{"formula": "tetragonal intermetallic ScRhGaAl4", "sg": "P4/mmm", "xc": "r2SCAN meta-GGA", "Rh–Al nearest-neighbor distance [angstrom]": 2.49, "Ga–Al nearest-neighbor distance [angstrom]": 2.89, "Sc–Al nearest-neighbor distance [angstrom]": 2.89}
{"formula": "trigonal lead chromium technetium oxide (PbCrTcO6)", "sg": "P312", "xc": "r2SCAN meta-GGA", "Tc–O nearest-neighbor distance [angstrom]": 1.89, "Cr–O nearest-neighbor distance [angstrom]": 1.93, "Pb–O nearest-neighbor distance [angstrom]": 2.50}
{"formula": "orthorhombic cesium cobalt selenide (CsCo2Se3)", "sg": "Cmcm", "xc": "r²SCAN+rVV10", "Co–Se nearest-neighbor distance [angstrom]": 2.31, "Cs–Se nearest-neighbor distance [angstrom]": 3.61}
{"formula": "triclinic KS3Te", "sg": "P-1", "xc": "r²SCAN+rVV10", "nearest-neighbour S–S distance [angstrom]": 2.10, "Te–S nearest-neighbor distance [angstrom]": 2.32, "K–S nearest-neighbor distance [angstrom]": 3.14}
{"formula": "triclinic lanthanum cerium iodide (LaCe2I6)", "sg": "P-1", "xc": "r²SCAN+rVV10", "Ce–I nearest-neighbor distance [angstrom]": 3.21, "La–I nearest-neighbor distance [angstrom]": 3.21}
{"formula": "Y5Sc4Mg", "sg": "P2/m", "xc": "r2SCAN meta-GGA", "Y–Mg nearest-neighbor distance [angstrom]": 3.15, "Y–Sc nearest-neighbor distance [angstrom]": 3.27, "nearest-neighbour Sc–Sc distance [angstrom]": 3.35}
{"formula": "CaZn6Ga2", "sg": "P4/mmm", "xc": "r2SCAN meta-GGA", "nearest-neighbour Ga–Ga distance [angstrom]": 2.49, "Zn–Ga nearest-neighbor distance [angstrom]": 2.52, "nearest-neighbour Zn–Zn distance [angstrom]": 2.69, "Ca–Ga nearest-neighbor distance [angstrom]": 3.18}
{"formula": "trigonal MgO6SiTe", "sg": "P-31c", "xc": "r2SCAN meta-GGA", "Si–O nearest-neighbor distance [angstrom]": 1.79, "Te–O nearest-neighbor distance [angstrom]": 1.92, "Mg–O nearest-neighbor distance [angstrom]": 2.15}